Simulation summary

Crystal; Symmetry; System; Theory; Result
SrHOBr; #186; -; r2SCAN; mean electron mass 0.36 electron masses
BaAgCuSe2; Cmme; -; HSE06; energy of formation -1.03 eV per atom
Ta5W3; #229; -; rev-vdW-DF2; energy of formation -0.06 eV per atom
ZnAuAg3; Cm; Cm order with 56% unlike pairs; r2SCAN; volume 16.7 Å³ per atom